With r2SCAN + T-matrix and Boltzmann transport, we obtain for hydrogen at an interstitial site (Hᵢ) in carbon (C) in Fd3̄m (neutral charge state, 1 unpaired electron, defect concentration 1 × 10²⁰ cm⁻³) (remark: this method missed its lab check; leaves out scattering by the defect's spin or reorientation) a LTC at room temperature with the defect modelled as massless and altering only the interatomic force constants of 1250 W m-1 K-1.
Calculations on copper at an interstitial site (Cuᵢ) in boron nitride (BN) in F4̄3m (q = -1, without phonon-carrier scattering) with r2SCAN + T-matrix and Boltzmann transport (remark: this method missed its lab check on dopants that give free carriers; the defect's scattering is probably a little low; rough, as it's largely extrapolated to long waves) yield a lattice part of the thermal conductivity at room temperature with 1 × 10²¹ defects per cm³ of 75.1 W m-1 K-1.
Calculations on Zr on Ga's site in wurtzite GaN in P63mc (charge +1, no free-carrier scattering, 1e20 defects/cm³, averaged over directions) with r2SCAN + T-matrix and Boltzmann transport (remark: this method missed its lab check on dopants that give free carriers; the defect's scattering is probably a little low) yield a lattice thermal conductivity (T = 300 K, boundary mean free path Λb = 20 nm) of 18.4 W m-1 K-1, a lattice thermal conductivity (T = 300 K, boundary mean free path Λb = 100 nm) of 45.6 W m-1 K-1 and a lattice thermal conductivity (T = 300 K, boundary mean free path Λb = 1000 nm) of 92.7 W m-1 K-1.
Calculations on silicon-site tantalum (Ta_Si) in beta-silicon nitride in P6₃/m (charge state +1, free-carrier scattering neglected, directionally averaged) with PBEsol (partly with r2SCAN force constants) + T-matrix and Boltzmann transport (remark: the same calculation in r2SCAN missed its lab check on dopants that give free carriers; the defect's scattering is probably a little low; this method makes the pure crystal's conductivity far too high) yield a kL (300 K, defect conc. 1e17 cm⁻³) of 162 W m-1 K-1, a lattice component of the thermal conductivity at room temperature with 1 × 10¹⁸ defects per cm³ of 153 W m-1 K-1, a lattice thermal conductivity at room temperature for a defect concentration of 1 × 10¹⁹ cm⁻³ of 114 W m-1 K-1 and a lattice thermal conductivity at room temperature for a defect concentration of 1 × 10²⁰ cm⁻³ of 50.7 W m-1 K-1.
With PBEsol (partly with r2SCAN force constants) + T-matrix and Boltzmann transport, we obtain for aluminum-site nickel (Ni_Al) in corundum (aluminum oxide) (defect conc. 1E20/cm3, q = -1, 2 unpaired e⁻, directional avg., excl. free-carrier scattering) (remark: the same calculation in r2SCAN missed its lab check on dopants that give free carriers; the defect's scattering is probably a little low; leaves out scattering by the defect's spin or reorientation) a lattice thermal conductivity (T = 300 K, boundary mean free path Λb = 20 nm) of 11.2 W m-1 K-1, a lattice thermal conductivity (T = 300 K, boundary mean free path Λb = 100 nm) of 18.0 W m-1 K-1 and a lattice thermal conductivity (T = 300 K, boundary mean free path Λb = 1000 nm) of 26.3 W m-1 K-1.
With r2SCAN + T-matrix and Boltzmann transport, we obtain for hydrogen at an interstitial site (Hᵢ) in 4H-silicon carbide in P6₃mc (4H structure, charge state +1, defect density 1e20 cm^-3, orientationally averaged, electron-phonon scattering not included) (remark: this method missed its lab check on dopants that give free carriers; the defect's scattering is probably a little low; rough, as an atom is too loosely held to be harmonic) a LTC at room temperature with the defect modelled as massless and altering only the interatomic force constants of 231 W m-1 K-1.
With PBEsol (partly with r2SCAN force constants) + T-matrix and Boltzmann transport, we obtain for aluminum-site carbon (C_Al) in aluminum nitride (AlN) (q = -1, C relaxed off-site, no electron–phonon scattering, defect density 1e20 cm⁻³) (remark: the same calculation in r2SCAN missed its lab check on dopants that give free carriers; the defect's scattering is probably a little low) a κL (⊥ c, 300 K) of 165 W m-1 K-1 and a lattice thermal conductivity along the c axis at room temperature of 156 W m-1 K-1.
Calculations on indium-site magnesium (Mg_In) in indium(III) nitride (InN) (-1 charge state, 1 × 10²⁰ defects per cm³, excluding scattering by free carriers, isotropic average) with HSE06 (partly with r2SCAN force constants) + T-matrix and Boltzmann transport (remark: the same calculation in r2SCAN missed its lab check on dopants that give free carriers; the defect's scattering is probably a little low) yield a lattice thermal conductivity at room temperature with defect scattering from force-constant changes only of 105 W m-1 K-1.
Calculations on indium-site carbon (C_In) in indium(III) phosphide (InP) (defect charge +1, concentration 1e20 cm⁻³, carrier-phonon scattering not included) with PBEsol (partly with r2SCAN force constants) + T-matrix and Boltzmann transport (remark: the same calculation in r2SCAN missed its lab check on dopants that give free carriers; the defect's scattering is probably a little low) yield a lattice thermal conductivity at room temperature with defect scattering from force-constant changes only of 24.1 W m-1 K-1.
Calculations on germanium-site aluminum (Al_Ge) in argutite (germania) (-1 charge state, 1 × 10²⁰ defects per cm³, excluding scattering by free carriers, isotropic average) with r2SCAN + T-matrix and Boltzmann transport (remark: this method missed its lab check on dopants that give free carriers; the defect's scattering is probably a little low) yield a lattice thermal conductivity at room temperature with defect scattering from force-constant changes only of 51.7 W m-1 K-1.
With r2SCAN + T-matrix and Boltzmann transport, we obtain for silicon-site hafnium (Hf_Si) in zinc-blende Ge₀.₅Si₀.₅ (modeled as ordered, uncharged defect) (remark: this method missed its lab check; rough, as it's largely extrapolated to long waves; the real, disordered material conducts heat much less well) a lattice part of the thermal conductivity at room temperature with 1 × 10²¹ defects per cm³ of 10.3 W m-1 K-1.
With HSE06 (partly with r2SCAN force constants) + T-matrix and Boltzmann transport, we obtain for aluminum-site indium (In_Al) in aluminum arsenide (AlAs) (defect conc. 1E20/cm³, charge 0) (remark: the same calculation in r2SCAN missed its lab check) a LTC at room temperature with the defect modelled solely by its mass difference ΔM of 42.8 W m-1 K-1 and a lattice thermal conductivity at room temperature with defect scattering from force-constant changes only of 77.0 W m-1 K-1.
Calculations on zinc-site magnesium (Mg_Zn) in zinc(II) selenide (ZnSe) (defect conc. 1E20/cm³, charge 0) with HSE06 (partly with r2SCAN force constants) + T-matrix and Boltzmann transport (remark: the same calculation in r2SCAN missed its lab check) yield a LTC at room temperature with the defect modelled solely by its mass difference ΔM of 16.2 W m-1 K-1 and a lattice thermal conductivity at room temperature with defect scattering from force-constant changes only of 16.8 W m-1 K-1.
Calculations on Na on Ga's site in alpha-Ga2O3 in R-3c (charge -2, no free-carrier scattering, 1e20 defects/cm³) with PBEsol (partly with r2SCAN force constants) + T-matrix and Boltzmann transport (remark: the same calculation in r2SCAN missed its lab check on dopants that give free carriers; the defect's scattering is probably a little low) yield a κL (⊥ c, 300 K) of 14.0 W m-1 K-1 and a lattice thermal conductivity along the c axis at room temperature of 14.6 W m-1 K-1.
With PBEsol (partly with r2SCAN force constants) + T-matrix and Boltzmann transport, we obtain for silicon vacancies in silicon (Si) (q = +2, without phonon-carrier scattering) (remark: the same calculation in r2SCAN missed its lab check on dopants that give free carriers; the change in the bonds probably reaches beyond the atoms calculated; from a small supercell, whose images affect the defect strongly; a lower structure may have been missed; this charge state may not be the stable one; rough, as an atom is too loosely held to be harmonic; sensitive to a small gap between the defect's levels) a kL (300 K, defect conc. 1e17 cm⁻³) of 129 W m-1 K-1, a lattice component of the thermal conductivity at room temperature with 1 × 10¹⁸ defects per cm³ of 117 W m-1 K-1, a lattice thermal conductivity at room temperature for a defect concentration of 1 × 10¹⁹ cm⁻³ of 84.4 W m-1 K-1 and a lattice thermal conductivity at room temperature for a defect concentration of 1 × 10²⁰ cm⁻³ of 37.8 W m-1 K-1.
With PBEsol (partly with r2SCAN force constants) + T-matrix and Boltzmann transport, we obtain for interstitial Au in diamond-cubic Ge in Fd-3m (charge +1, no free-carrier scattering, 1e20 defects/cm³) (remark: the same calculation in r2SCAN missed its lab check on dopants that give free carriers; the host's gap nearly or wholly closes in this functional; rough, as an atom is too loosely held to be harmonic; sensitive to a small gap between the defect's levels) a lattice thermal conductivity (T = 300 K, boundary mean free path Λb = 20 nm) of 5.11 W m-1 K-1, a lattice thermal conductivity (T = 300 K, boundary mean free path Λb = 100 nm) of 8.38 W m-1 K-1 and a lattice thermal conductivity (T = 300 K, boundary mean free path Λb = 1000 nm) of 12.1 W m-1 K-1.
Calculations on phosphorus-site silicon (Si_P) in cubic boron phosphide (defect charge -1, concentration 1e20 cm⁻³, carrier-phonon scattering not included) with r2SCAN + T-matrix and Boltzmann transport (remark: this method missed its lab check on dopants that give free carriers; the change in the bonds probably reaches beyond the atoms calculated) yield a lattice thermal conductivity (T = 300 K, boundary mean free path Λb = 20 nm) of 33.5 W m-1 K-1, a lattice thermal conductivity (T = 300 K, boundary mean free path Λb = 100 nm) of 101 W m-1 K-1 and a lattice thermal conductivity (T = 300 K, boundary mean free path Λb = 1000 nm) of 254 W m-1 K-1.
Calculations on zinc-site tin (Sn_Zn) in indium gallium zinc oxide (ZnInGaO₄) in R3m (orientationally averaged, ordered configuration, 1×10²⁰ cm⁻³ defects in the +2 charge state, without scattering by free carriers) with r2SCAN + T-matrix and Boltzmann transport (remark: this method missed its lab check on dopants that give free carriers; the defect's scattering is probably a little low; the real, disordered material conducts heat much less well) yield a lattice thermal conductivity (T = 300 K, boundary mean free path Λb = 20 nm) of 5.16 W m-1 K-1, a lattice thermal conductivity (T = 300 K, boundary mean free path Λb = 100 nm) of 8.89 W m-1 K-1 and a lattice thermal conductivity (T = 300 K, boundary mean free path Λb = 1000 nm) of 15.0 W m-1 K-1.
Calculations on beryllium vacancies in wurtzite beryllia (defect charge -2, concentration 1e20 cm⁻³, carrier-phonon scattering not included) with HSE06 (partly with r2SCAN force constants) + T-matrix and Boltzmann transport (remark: the same calculation in r2SCAN missed its lab check on dopants that give free carriers; the defect's scattering is probably a little low; a lower structure may have been missed; this charge state may not be the stable one) yield a κL (⊥ c, 300 K) of 192 W m-1 K-1 and a lattice thermal conductivity along the c axis at room temperature of 193 W m-1 K-1.
With r2SCAN + T-matrix and Boltzmann transport, we obtain for magnesium-site gadolinium (Gd_Mg) in magnesia (MgO) (q = +1, without phonon-carrier scattering) (remark: this method missed its lab check on dopants that give free carriers; the defect's scattering is probably a little low) a kL (300 K, defect conc. 1e17 cm⁻³) of 53.7 W m-1 K-1, a lattice component of the thermal conductivity at room temperature with 1 × 10¹⁸ defects per cm³ of 53.3 W m-1 K-1, a lattice thermal conductivity at room temperature for a defect concentration of 1 × 10¹⁹ cm⁻³ of 50.1 W m-1 K-1, a lattice thermal conductivity at room temperature for a defect concentration of 1 × 10²⁰ cm⁻³ of 35.8 W m-1 K-1 and a lattice part of the thermal conductivity at room temperature with 1 × 10²¹ defects per cm³ of 13.9 W m-1 K-1.
With PBEsol (partly with r2SCAN force constants) + T-matrix and Boltzmann transport, we obtain for Zr on In's site in bixbyite In2O3 in Ia-3 (C2-symmetric In site, charge +1, no free-carrier scattering, 1e20 defects/cm³) (remark: the same calculation in r2SCAN missed its lab check on dopants that give free carriers) a LTC at room temperature with the defect modelled solely by its mass difference ΔM of 12.7 W m-1 K-1.
Calculations on P on Ga's site in zinc-blende GaSb in F-43m (neutral, 1e20 defects/cm³) with HSE06 (partly with r2SCAN force constants) + T-matrix and Boltzmann transport (remark: the same calculation in r2SCAN missed its lab check; rough, as its electronic state depends on the k-points; the force constants are rough) yield a lattice thermal conductivity (T = 300 K, boundary mean free path Λb = 20 nm) of 3.46 W m-1 K-1, a lattice thermal conductivity (T = 300 K, boundary mean free path Λb = 100 nm) of 6.12 W m-1 K-1 and a lattice thermal conductivity (T = 300 K, boundary mean free path Λb = 1000 nm) of 9.01 W m-1 K-1.